{"formula": "CCHC adsorbate on Ru(10-15)", "xc": "optB88-vdW//rev-vdW-DF2", "remark": "the same calculation in rev-vdW-DF2 missed its lab check", "energy of formation from CH4(g) and H2(g) [eV]": 3.19}